We ran transition-state theory on PBEsol with r²SCAN+rVV10's prefactor on a single Co atom adsorbed on a pseudomorphic Zn bilayer on Cu(111) (remark: not checked against measurements; the added element's arrangement is assumed) and found that its rate per path of hopping in the easiest direction (25 °C) is 3e+09 s⁻¹, its rate per path of hopping in the easiest direction (100 °C) is 1.1e+10 s⁻¹ and its rate per path of hopping in the easiest direction (250 °C) is 5.1e+10 s⁻¹. When an individual Ni adatom on Rh(111) at +1.5% (tensile) in-plane biaxial strain is calculated with transition-state theory on PBEsol (remark: not checked against measurements), the rate per path of hopping in the easiest direction (25 °C) is 5.2e+09 s⁻¹, the rate per path of hopping in the easiest direction (100 °C) is 1.8e+10 s⁻¹ and the rate per path of hopping in the easiest direction (250 °C) is 7.7e+10 s⁻¹. When a single Pb atom adsorbed on Au(111) is calculated with transition-state theory on r²SCAN+rVV10 (remark: this method missed its lab check on barriers; only a scale, as the barrier is under 3 kT), the rate per path of hopping in the easiest direction (250 °C) is 1.2e+11 s⁻¹ and the rate per path of hopping in the easiest direction (400 °C) is 2e+11 s⁻¹.